## Ga<sub>2</sub>Al<sub>2</sub>SiO<sub>8</sub> (Cm, no. 8)
r2SCAN results
minimum first-shell distance around Ga: 1.809 Å
distance from Ga to its farthest first-shell neighbor: 2.143 Å

## ordered Ga<sub>0.5</sub>Al<sub>0.5</sub>N (Cm, no. 8)
PBE results
minimum first-shell distance around Ga: 1.948 Å
distance from Ga to its farthest first-shell neighbor: 1.986 Å

## Cu4In3GaO8 (P2/m)
PBEsol results
minimum first-shell distance around Ga: 1.995 Å
distance from Ga to its farthest first-shell neighbor: 2.069 Å

## monoclinic Ga<sub>2</sub>O<sub>3</sub>
PBE results
minimum first-shell distance around Ga: 1.860 Å
distance from Ga to its farthest first-shell neighbor: 2.111 Å

## ordered In<sub>0.5</sub>Ga<sub>0.25</sub>Al<sub>0.25</sub>N (Pm, no. 6)
PBEsol results
minimum first-shell distance around Ga: 1.921 Å
distance from Ga to its farthest first-shell neighbor: 2.043 Å

## SbGaSe2Te (Pm)
PBE+D3(BJ) results
minimum first-shell distance around Ga: 2.574 Å
distance from Ga to its farthest first-shell neighbor: 2.921 Å

## ordered Ga<sub>1.5</sub>Al<sub>0.5</sub>O<sub>3</sub> (Cm, no. 8)
PBEsol results
minimum first-shell distance around Ga: 1.826 Å
distance from Ga to its farthest first-shell neighbor: 2.091 Å

## ordered In<sub>0.875</sub>Ga<sub>0.125</sub>Te<sub>0.5</sub>Se<sub>0.5</sub> (Pm, no. 6)
r2SCAN+D3(BJ) results
minimum first-shell distance around Ga: 2.507 Å
distance from Ga to its farthest first-shell neighbor: 2.637 Å

## ScGaO<sub>3</sub> (C2/m, no. 12)
PBE results
minimum first-shell distance around Ga: 1.858 Å
distance from Ga to its farthest first-shell neighbor: 1.887 Å

## ordered Ga<sub>0.5</sub>Al<sub>0.5</sub>P (Cm, no. 8)
PBE results
minimum first-shell distance around Ga: 2.382 Å
distance from Ga to its farthest first-shell neighbor: 2.395 Å

## In<sub>2</sub>GaAs<sub>3</sub> (Cc, no. 9)
PBE results
minimum first-shell distance around Ga: 2.506 Å
distance from Ga to its farthest first-shell neighbor: 2.530 Å

## ordered Ga<sub>0.25</sub>Al<sub>0.75</sub>N (Cm, no. 8)
PBEsol results
minimum first-shell distance around Ga: 1.933 Å
distance from Ga to its farthest first-shell neighbor: 1.952 Å

## GaAlNP (Cm, no. 8)
PBEsol results
minimum first-shell distance around Ga: 1.980 Å
distance from Ga to its farthest first-shell neighbor: 2.258 Å

## ordered Sc<sub>0.6</sub>Ga<sub>0.4</sub>N (C2/m, no. 12)
PBEsol results
minimum first-shell distance around Ga: 2.066 Å
distance from Ga to its farthest first-shell neighbor: 2.229 Å

## Mg<sub>10</sub>TlGa (C2, no. 5)
PBE results
minimum first-shell distance around Ga: 3.049 Å
distance from Ga to its farthest first-shell neighbor: 3.196 Å

## In<sub>2</sub>Ga<sub>3</sub>AlN<sub>6</sub> (Cm, no. 8)
PBEsol results
minimum first-shell distance around Ga: 1.930 Å
distance from Ga to its farthest first-shell neighbor: 2.014 Å

## InGaAlN<sub>3</sub> (Cm, no. 8)
PBEsol results
minimum first-shell distance around Ga: 1.905 Å
distance from Ga to its farthest first-shell neighbor: 1.991 Å

## CdAlGaS<sub>4</sub> (I-4, no. 82), biaxially strained by -1% in the (110) plane
PBEsol results
remark: doubtful
minimum first-shell distance around Ga: 2.297 Å
distance from Ga to its farthest first-shell neighbor: 2.303 Å

## InGa<sub>5</sub>P<sub>3</sub>As<sub>3</sub> (Pm, no. 6)
PBEsol results
minimum first-shell distance around Ga: 2.326 Å
distance from Ga to its farthest first-shell neighbor: 2.476 Å

## GaAl2P2As (Cm)
PBE results
minimum first-shell distance around Ga: 2.387 Å
distance from Ga to its farthest first-shell neighbor: 2.461 Å

## Cr3GaB4 (Pmmm), +1.2% biaxial strain in the (001) plane
PBEsol results
remark: doubtful
minimum first-shell distance around Ga: 2.232 Å
distance from Ga to its farthest first-shell neighbor: 2.232 Å

## ordered In<sub>0.5</sub>Ga<sub>0.25</sub>Al<sub>0.25</sub>As (Pm, no. 6)
PBE results
minimum first-shell distance around Ga: 2.503 Å
distance from Ga to its farthest first-shell neighbor: 2.557 Å

## Sc<sub>3</sub>InGa<sub>2</sub>N<sub>6</sub> (Cm, no. 8)
PBEsol results
minimum first-shell distance around Ga: 2.124 Å
distance from Ga to its farthest first-shell neighbor: 2.177 Å

## ordered In<sub>0.25</sub>Ga<sub>0.25</sub>Al<sub>0.5</sub>P (Cm, no. 8)
PBEsol results
minimum first-shell distance around Ga: 2.350 Å
distance from Ga to its farthest first-shell neighbor: 2.394 Å